Task: estimate the DFT (r2SCAN) result for the (010) facet of Nb2AsP in Imm2 (5.1-Å-thick slab).
Answer: density of states within about 0.2 eV of the Fermi level 0.915 states/eV per atom

Task: estimate the DFT-PBEsol result for the (111) facet of fcc Co (10.2-Å-thick slab).
Answer: density of states within about 0.2 eV of the Fermi level 1.168 states/eV per atom, spin polarisation near the Fermi level -73.47 % and largest spin moment on one atom 1.733 μB

Q: What does DFT-PBEsol give for a thin film exposing the (10-10) face of TiMoN2 (slab thickness of about 7 Å)?
A: The density of states within about 0.2 eV of the Fermi level is 0.577 states/eV per atom.

Task: estimate the DFT-PBE result for the (11-20) facet of RhCo in R-3m (7.8-Å-thick slab).
Answer: density of states within about 0.2 eV of the Fermi level 1.486 states/eV per atom, spin polarisation near the Fermi level -20.05 % and largest spin moment on one atom 1.945 μB

Q: What does DFT (LDA) give for SnSiGe2 in P3m1?
A: The density of states within about 0.2 eV of the Fermi level is 0.066 states/eV per atom.

Q: What does DFT-PBE give for the (001) facet of Ni (3.5-Å-thick slab)?
A: The density of states within about 0.2 eV of the Fermi level is 1.658 states/eV per atom, the spin polarisation near the Fermi level is -78.46 % and the largest spin moment on one atom is 0.756 μB.

Q: What does DFT-PBEsol give for the (100) facet of C49 HfSi2 (9.1-Å-thick slab)?
A: The density of states within about 0.2 eV of the Fermi level is 0.504 states/eV per atom.

Q: What does DFT-PBEsol give for CoNiGeSi in Pmc2_1?
A: The density of states within about 0.2 eV of the Fermi level is 0.346 states/eV per atom.

Task: estimate the DFT (LDA) result for a sheet of MoReS4 in Pm (1 layer).
Answer: density of states within about 0.2 eV of the Fermi level 0.505 states/eV per atom

Task: estimate the DFT-PBEsol result for V2STe2 in P-6m2.
Answer: density of states within about 0.2 eV of the Fermi level 0.480 states/eV per atom, spin polarisation near the Fermi level -51.00 % and largest spin moment on one atom 1.040 μB

Q: What does DFT-PBE give for the (100) surface of MgNi2P in Pnma (16.0 Å film)?
A: The density of states within about 0.2 eV of the Fermi level is 0.397 states/eV per atom.

Task: estimate the revPBE+D3(BJ) result for In2CO in P3m1.
Answer: density of states within about 0.2 eV of the Fermi level 0.198 states/eV per atom

Q: What does DFT-PBE give for the (110) surface of L10 FePt in P4/mmm (9.5 Å film)?
A: The density of states within about 0.2 eV of the Fermi level is 0.895 states/eV per atom and the largest spin moment on one atom is 3.033 μB.

Q: What does DFT-PBEsol give for rock-salt ScSb in Fm-3m?
A: The density of states within about 0.2 eV of the Fermi level is 0.185 states/eV per atom and the mean Fermi velocity is 6.742 10⁵ m/s.

Task: estimate the DFT (LDA) result for WC-type MoN in P-6m2.
Answer: density of states within about 0.2 eV of the Fermi level 0.528 states/eV per atom and mean Fermi velocity 6.439 10⁵ m/s

Q: What does DFT-PBE give for the (100) facet of Fe5Ni2 in C2/m (12.2-Å-thick slab)?
A: The density of states within about 0.2 eV of the Fermi level is 0.973 states/eV per atom, the spin polarisation near the Fermi level is -52.20 % and the largest spin moment on one atom is 2.716 μB.